DFT results

amorphous-phase Ga<sub>2</sub>O<sub>3</sub>, Ga atom (with a share of the trapped electrons; neighbours O at 1.90, 1.91, 1.93 and 2.21 Å; nearest metal Ga at 2.48 Å; 1.76 Å from the defect) at an O vacancy with one H 2.6 Å away (charge -1; as H on metal; the missing O was bonded to 4 Ga; the metals nearest to the vacant site are Ga at 1.5 Å, Ga at 1.8 Å, Ga at 2.3 Å, Ga at 2.3 Å and Ga at 3.3 Å) by LAK ΔSCF on r²SCAN geometries (remark: not checked against measurements; a learned potential made the glass; metals trap two of the electrons; without the cell's charged background, about 0.2 eV higher per unit of positive charge) -> Ga 2p chemical shift in binding energy, referenced to the average of all Ga sites in the defect-free film -0.72 eV
amorphous HfO<sub>2</sub> with an OH surface density of 6.7 per nm², recoil ejection of Hf(OH) from the surface, outward momentum normal to the surface imparted to the entire Hf(OH) moiety, attached via 5 Hf–O bonds with its Hf lying 3.64 Å beneath the topmost atom, 1.19 nm² simulation cell, 0 K by RPBE on r²SCAN geometries (remark: not checked against measurements; a learned potential made the glass) -> unrelaxed binding energy of Hf(OH) (cost of removal as a neutral unit, all atoms fixed) 17.47 eV
Si<sub>0.5</sub>Ge<sub>0.5</sub>(100) decorated with OH on each dimer's Si atom and H on its Ge atom, zigzag along the row, band of the bend of OH bonded to Si (mixed with the Si-O stretch of OH bonded to Si; motion of the slab's own bonds; one mode per cell) at the reacting site before the step O-H* + SiMe3(NMe2) → O-SiMe3* + HNMe2, simulation cell of 1.2 nm² by GGA-PBEsol (remark: not checked against measurements; one random arrangement of the alloy; rough, from few k-points) -> per-cell infrared absorption intensity summed over x and y in the surface plane 110 km/mol
titanium(III) nitride (Fm-3m, #225), ordered substitutional alloy with Cl occupying 1/8 of the N sites, neutral Ti8N7Cl cell of symmetry Fm-3m, in tension along [100], other stresses relaxed by r²SCAN -> Ti-Cl bond length (most elongated bond of this type) under a tensile strain of 0% 2.376 Å, Ti-Cl bond length (most elongated bond of this type) under a tensile strain of 1% 2.405 Å, Ti-Cl bond length (most elongated bond of this type) under a tensile strain of 2.5% 2.448 Å, Ti-Cl bond length (most elongated bond of this type) under a tensile strain of 5% 2.521 Å, Ti-Cl bond length (most elongated bond of this type) under a tensile strain of 7.5% 2.593 Å, Ti-Cl bond length (most elongated bond of this type) under a tensile strain of 10% 2.665 Å